DFT results

Task: estimate the HSE12s result for Mn2Ni5Si (space group No. 55).
Answer: average DOS within approximately ±0.4 eV of the Fermi level 0.148 states/eV per atom, spin polarization around the Fermi energy 47.15 % and highest spin magnetic moment among all atomic sites 4.084 μ_B

Task: estimate the optB88-vdW result for Cu on the Au site in BaAu2Sn (space group No. 194) (Cu doping level: 25%).
Answer: average DOS within approximately ±0.4 eV of the Fermi level 0.478 states/eV per atom

Task: estimate the HSEsol result for Cr substituting for Ti (12-fold site) in Ti5Te4 (space group I4/m) (1 in 15).
Answer: average DOS within approximately ±0.4 eV of the Fermi level 0.506 states/eV per atom

Q: What does DFT-LDA give for Sn substituting for As in La5In2As (space group I4/mcm) (1 in 4)?
A: The average DOS within approximately ±0.4 eV of the Fermi level is 1.009 states/eV per atom.

Task: estimate the DFT (PBEsol) result for a neutral Si-on-C antisite (next to 3 Mo and 3 Ti) in Ti2MoC2Si (space group P63mc) (48-atom cell).
Answer: average DOS within approximately ±0.4 eV of the Fermi level 0.334 states/eV per atom

Task: estimate the r2SCAN meta-GGA result for Ba3Hf2InO9 (space group No. 164).
Answer: average DOS within approximately ±0.4 eV of the Fermi level 0.711 states/eV per atom

Task: estimate the r2SCAN meta-GGA result for Ag3GaBi3S8 (space group R-3m).
Answer: average DOS within approximately ±0.4 eV of the Fermi level 0.270 states/eV per atom

Q: What does BEEF-vdW give for the neutral Ir self-interstitial in Ca2IrPd3Ga4 (space group No. 115) (30 atoms/cell)?
A: The average DOS within approximately ±0.4 eV of the Fermi level is 0.409 states/eV per atom.